r2SCAN gives tetragonal SrAgAlGe₂ (strontium silver aluminum germanide) [I-4m2] a cell volume per atom of 21.4 Å^3/atom.